{"formula": "4H-SiC", "case": "substitutional titanium on the carbon site (Ti(C)), 4H polytype, hexagonal (h) C site, charge +2, Ti relaxed off the site, like an interstitial beside a vacancy, no free-carrier scattering, 1e20 defects/cm³, averaged over directions", "xc": "PBEsol (partly with r2SCAN force constants) + T-matrix and Boltzmann transport", "remark": "the same calculation in r2SCAN missed its lab check on dopants that give free carriers; from a small supercell, whose images affect the defect strongly", "phonon thermal conductivity at 300 K with the defect's mass mismatch but unchanged force constants [W/(m K)]": 258}